DFT results

| crystal | symmetry | system | theory | VBM depth below vacuum [eV] |
|---|---|---|---|---|
| K6BaTh6F30(11-20) slab | R-3 | - | DFT-r2SCAN | 2.4 |
| chalcopyrite zinc tin arsenide(110) slab | - | - | r²SCAN+rVV10 | 5.1 |
| aluminum telluride (Al2Te3) | P6_1 | (10-10) slab | r²SCAN+rVV10 | 5.4 |
| Zn2BeS3 | Cmc21 | (110) surface | r²SCAN+rVV10 | 6.7 |
| Y7ScO12 | C2/c | (11-1) surface | DFT-r2SCAN | 5.7 |
| YScSe3(010) slab | Fddd | - | r²SCAN+rVV10 | 5.3 |
| CuZn2InTe2Se2(101) slab | C2 | - | r²SCAN+rVV10 | 5.2 |
| Sc2P3N7 | P-421m | (101) surface | DFT-r2SCAN | 5.5 |